We ran r2SCAN meta-GGA on Sr3Cu2Fe2As4 (P-3m1) and found that its density of states within about 0.4 eV of the Fermi level is 0.365 states/eV per atom, its spin polarisation near the Fermi level is -23.53 % and its largest spin moment on one atom is 3.259 μB.
We ran DFT (PBEsol) on BaPb3Ti2Nb2O12 (I4mm) and found that its density of states within about 0.4 eV of the Fermi level is 0.244 states/eV per atom and its energy of mixing from Pb2TiNbO6 and Ba2TiNbO6 in the P4/mmm structure is -2.203 meV/atom.
We ran BEEF-vdW on Ni3AuSb8 (R-3) and found that its density of states within about 0.4 eV of the Fermi level is 0.424 states/eV per atom.
When Mg8LaAg4 (I4/mmm) is calculated with DFT-LDA, the density of states within about 0.4 eV of the Fermi level is 0.528 states/eV per atom.
When a neutral O vacancy defect (site 1 of 2) in Sr5AgO6 (C2/m) (36 atoms per supercell) is calculated with r2SCAN meta-GGA, the density of states within about 0.4 eV of the Fermi level is 0.325 states/eV per atom.
We ran r2SCAN meta-GGA on a neutral Ti vacancy defect (next to 12 Fe, 3 Pt and 1 Ti) in Ti3Fe8Pt (P3m1) (36 atoms per supercell) (remark: doubtful) and found that its density of states within about 0.4 eV of the Fermi level is 0.683 states/eV per atom, its spin polarisation near the Fermi level is -36.75 %, its net spin moment of the cell is 49.87 μB and its largest spin moment on one atom is 2.718 μB.
We ran HSE12s on Ti2PtGe2 (P4/mbm) and found that its density of states within about 0.4 eV of the Fermi level is 0.449 states/eV per atom.
We ran DFT (PBEsol) on Ta3Si5Ge (C2) and found that its density of states within about 0.4 eV of the Fermi level is 0.302 states/eV per atom, its shear modulus (Hill average) is 144.0 GPa, its Young's modulus (Hill average) is 345.5 GPa, its highest zone-centre vibration of the computed cell is 406.9 cm⁻¹, its energy of mixing from TaSi2 and TaGe2 in the P6422 structure is 10.53 meV/atom and its Poisson's ratio (Hill average) is 0.200.
When Ga substituting for Al (site 1 of 2) in Mg2Al3B10 (P6/mmm) (16.7% Ga doping) is calculated with DFT (PBEsol), the density of states within about 0.4 eV of the Fermi level is 0.124 states/eV per atom.
When TiFe3C (Pm-3m) is calculated with DFT (PBEsol), the density of states within about 0.4 eV of the Fermi level is 0.654 states/eV per atom.
When a neutral S interstitial in Y2SiS (I41/amd) (32 atoms per supercell) is calculated with DFT (PBEsol), the density of states within about 0.4 eV of the Fermi level is 0.261 states/eV per atom.
When NbRu2Fe (Fm-3m) is calculated with SCAN+rVV10, the density of states within about 0.4 eV of the Fermi level is 0.445 states/eV per atom, the spin polarisation near the Fermi level is -36.86 % and the largest spin moment on one atom is 3.464 μB.
When Pd3Au2Cu3 (Pmmm) is calculated with r2SCAN meta-GGA, the density of states within about 0.4 eV of the Fermi level is 0.452 states/eV per atom.
We ran v2-sregTM on MoVSe2Te2 (P3m1) and found that its density of states within about 0.4 eV of the Fermi level is 0.242 states/eV per atom, its spin polarisation near the Fermi level is -27.76 % and its largest spin moment on one atom is 0.890 μB.
We ran HSE06 hybrid DFT on a neutral Ru vacancy defect in RuPd7 (Fm-3m) (32 atoms per supercell) and found that its density of states within about 0.4 eV of the Fermi level is 1.121 states/eV per atom.
We ran r2SCAN+rVV10+SOC on Ag substituting for Ta (13-fold site) in Ta2Se (P4/nmm) (1 in 16) and found that its density of states within about 0.4 eV of the Fermi level is 0.441 states/eV per atom.